According to WC, BaAgN2 (space group P4/mmm, tetragonal) has a C13 of 43.70 GPa, a C33 of 89.05 GPa, a C44 of 34.71 GPa, a ν_VRH of 0.353, a speed of sound (longitudinal, polycrystalline) of 4.242 km s⁻¹ and a S-wave velocity of the polycrystalline material of 2.023 km s⁻¹.
According to PBEsol, Al3PAs2 (space group I-4m2, tetragonal) has a C13 of 58.27 GPa, a C33 of 113.4 GPa, a C44 of 53.68 GPa, a ν_VRH of 0.272, a Vickers hardness (empirical model) of 6.259 GPa and a speed of sound (longitudinal, polycrystalline) of 6.348 km s⁻¹.
According to PBEsol, CsRbNa2S2 (space group P4mm) has a C13 of 18.37 GPa, a C33 of 34.67 GPa, a C44 of 9.90 GPa, a ν_VRH of 0.287, a speed of sound (longitudinal, polycrystalline) of 3.498 km s⁻¹ and a S-wave velocity of the polycrystalline material of 1.912 km s⁻¹.
According to PBEsol, PdPt5Fe2 (space group I4/mmm, tetragonal) (remark: not the ground state) has a C13 of 199.3 GPa, a C33 of 324.9 GPa, a C44 of 112.0 GPa, a largest single-site spin moment (m_max) of 3.264 μB, a ν_VRH of 0.336 and a speed of sound (longitudinal, polycrystalline) of 4.600 km s⁻¹.
At the LDA level, AgInSnS4 (space group I-4) shows a C13 of 30.25 GPa, a C33 of 54.79 GPa, a C44 of 26.41 GPa, a ν_VRH of 0.281, a speed of sound (longitudinal, polycrystalline) of 3.604 km s⁻¹ and a S-wave velocity of the polycrystalline material of 1.990 km s⁻¹.
According to PBEsol, TlTaF6 (space group R-3m, rhombohedral) has a C13 of 9.00 GPa, a C33 of 23.09 GPa, a C44 of 4.45 GPa, a ν_VRH of 0.335, a speed of sound (longitudinal, polycrystalline) of 2.046 km s⁻¹ and a S-wave velocity of the polycrystalline material of 1.020 km s⁻¹.
At the PBEsol level, SrIrZn2 (space group R3m, rhombohedral) shows a C13 of 22.38 GPa, a C33 of 94.22 GPa, a C44 of 14.15 GPa, a ν_VRH of 0.332, a speed of sound (longitudinal, polycrystalline) of 3.590 km s⁻¹ and a S-wave velocity of the polycrystalline material of 1.800 km s⁻¹.
At the HISS level, HfIn2Ga (space group I-4m2) shows a C13 of 51.74 GPa, a C33 of 167.8 GPa, a C44 of 53.07 GPa, a ν_VRH of 0.261, a speed of sound (longitudinal, polycrystalline) of 4.153 km s⁻¹ and a S-wave velocity of the polycrystalline material of 2.361 km s⁻¹.